Computed values

## Zn4ZrHf (Immm)
r²SCAN+SOC results
electronic density of states near the Fermi level (within about 0.2 eV): 0.594 states/eV per atom